formula  system  functional  remark  result
AP-stacked CdI2-type ZnCl2 bilayer in the AbC AcB registry  sites lettered from the bottom, anions in capitals  r2SCAN+rVV10  not checked against measurements  electrostatic potential jump from the vacuum below to the vacuum above -2.5 mV; mean on-site electrostatic potential of the top layer with respect to that of the bottom layer -1.8 mV; electron transfer from the bottom layer to the top layer -0.02 ×10¹² cm⁻²
a bilayer of MoSiGeN4 (N-Ge-N-Mo-N-Si-N from the bottom) on MoSi2N4 in AbBcBbA AbBcBbA stacking  sites lettered from the bottom, anions in capitals, strained to a common lattice  HSE06-D3(BJ) on r2SCAN+rVV10 geometries  not checked against measurements  electrostatic potential jump from the vacuum below to the vacuum above 585.5 mV
PtSSe on GaS with the Se plane at the interface (Se-Pt-S upward), AbbA AcB stacking  sites lettered from the bottom, anions in capitals, strained to a common lattice  HSE06-D3(BJ) on r2SCAN+rVV10 geometries  not checked against measurements  electrostatic potential jump from the vacuum below to the vacuum above -817.3 mV
bilayer of GaSe-type GaInS2 (S-Ga-In-S from the bottom) on ZrS2 midway between AbC AccA and AbC BaaB stacking  sites lettered from the bottom, anions in capitals, strained to a common lattice  HSE06-D3(BJ) on r2SCAN+rVV10 geometries  not checked against measurements  electrostatic potential jump from the vacuum below to the vacuum above -435.8 mV
bilayer of ZrSSe (S-Zr-Se from the bottom) on SnS2 in AbC AcB stacking  sites lettered from the bottom, anions in capitals, strained to a common lattice  HSE06-D3(BJ) on r2SCAN+rVV10 geometries  not checked against measurements  electrostatic potential jump from the vacuum below to the vacuum above -8.7 mV
midway stacking between AbC AbC and AbC BcA of parallel MgCl2 on ZrS2  sites lettered from the bottom, anions in capitals, strained to a common lattice  HSE06-D3(BJ) on r2SCAN+rVV10 geometries  not checked against measurements  electrostatic potential jump from the vacuum below to the vacuum above 59.7 mV
bilayer of HfSSe (Se-Hf-S from the bottom) on GaSe in AbbA AbC stacking  sites lettered from the bottom, anions in capitals, strained to a common lattice  optB86b-vdW  not checked against measurements  electrostatic potential jump from the vacuum below to the vacuum above -73.3 mV